We ran RPBE//rev-vdW-DF2 on Co(iPr-dad)2 adsorbed on Co/Si-terminated CoSi(100) precovered with 15.4 Si per nm² (1.56 nm² cell, iPr-dad: 1,4-diisopropyl-1,4-diazabutadiene) (remark: the same calculation in rev-vdW-DF2 missed its lab check on clean surfaces; the surface itself rearranges; an adsorbed state may be short-lived; the layer is metastable) and found that its adsorbate binding energy (negative = attractive) is 0.09 eV.

When a Zn atom (bonded to 4 O; 3.70 Å from the defect) at interstitial H (charge +1; as a hydroxyl; nearest metals Zn at 2.3 Å, Zn at 2.3 Å, Zn at 2.6 Å, In at 2.6 Å and In at 2.8 Å) in amorphous ternary oxide containing indium and zinc in a mole ratio of 1 to 1 is calculated with DFT (r2SCAN) (remark: such values missed their lab check; a learned potential made the glass), the ⁶⁷Zn NMR quadrupolar coupling parameter C_Q is 19.3 MHz and the electric-field-gradient (EFG) asymmetry η is 0.45.